Simulation summary

diamond (carbon), silicon–boron complex (Si_C–B_C), charge +1, C3v symmetry, atom: the defect's B, with 3 C and 1 Si as neighbours
functional: PBEsol at r2SCAN's lattice
highest local vibrational mode (LVM) frequency with only this atom allowed to move: 1019 1/cm

aluminium nitride, vacancy–beryllium complex (V_N–Be_Al), charge +2, Cs symmetry, atom: the defect's Be, with 3 N as neighbours
functional: DFT-r2SCAN
highest local vibrational mode (LVM) frequency with only this atom allowed to move: 690 1/cm
Einstein wavenumber along the intermediate principal axis (all other atoms fixed): 671 1/cm
lowest principal Einstein frequency of the atom with the rest of the lattice held fixed: 556 1/cm
Einstein wavenumber ν̃_E in the stiffest direction with the remaining atoms held fixed (supercell of 72 sites, one k-point): 690 1/cm

4H-SiC in P63mc, Si on C's site next to Si on C's site, 4H polytype, charge +2, Cs symmetry, atom: the defect's Si, with 5 Si as neighbours
functional: DFT-r2SCAN
highest local vibrational mode (LVM) frequency with only this atom allowed to move: 512 1/cm
Einstein wavenumber along the intermediate principal axis (all other atoms fixed): 501 1/cm
lowest principal Einstein frequency of the atom with the rest of the lattice held fixed: 327 1/cm